- C16H12Br2N4O [Fdd2, no. 43]: r2SCAN+rVV10 shifted to the HSE06 gap refractive index in the long-wavelength limit 1.91, electronic part of the relative permittivity (εel) 3.65, index of refraction at 589 nm 1.99, Δn(λ → ∞) 0.351, birefringence Δn at 589 nm 0.407, constringence 15
- MgCuP4O12 [C2/c, no. 15]: r2SCAN+U E above hull 3 meV per atom, D_calc 3.20 g cm⁻³
- Sn2Ni4YCa [P-6m2, no. 187]: r2SCAN meta-GGA σ_abs/V for a small spherical nanoparticle in water at λ = 400–700 nm 27 μm²/μm³, σ_abs/V for a small spherical nanoparticle in water at λ = 700–1350 nm 8.6 μm²/μm³
- InCoTi [P-62m, no. 189]: r2SCAN meta-GGA ε″ (interband, 3 eV) 16, ε″ (interband, 5 eV) 8.0
- KSiBO4 [P31c, no. 159]: r2SCAN meta-GGA 3p-projected electron count per K site in the occupied bands 6.0, VBM-referenced center of mass of the occupied K 3p partial DOS -11.24 eV, 3p-projected electron count per Si site in the occupied bands 1.0, VBM-referenced center of mass of the occupied Si 3p partial DOS -5.00 eV, 2p-projected electron count per B site in the occupied bands 1.1, VBM-referenced center of mass of the occupied B 2p partial DOS -6.15 eV
- Al5InY6 [Immm, no. 71]: r2SCAN meta-GGA DOS at EF 0.34 per eV per atom
- Au3Sr2P [Pmm2, no. 25]: r2SCAN meta-GGA wavelength of the reflectance dip 560 nm, minimum reflectance of the dip 34 %
- C15H10BrClO3 [P-1, no. 2]: r2SCAN + spin-orbit coupling SOC-induced valence-band spin splitting 0.00 meV, valence-band spin-splitting constant 0.00 eV Å, spin splitting of the conduction band 0.00 meV, coefficient α of the linear-in-k spin splitting in the conduction band 0.00 eV Å